Computed values

CHGNet 0.3.0 (machine-learned potential) gives Ti2AlN in P63/mmc (+1% biaxial strain in the (0001) plane) an average volume per atom of 13.4 Å^3/atom.

DFT-LDA gives CaCuSe2 in P4/mmm, No. 123 an average volume per atom of 21.6 Å^3/atom.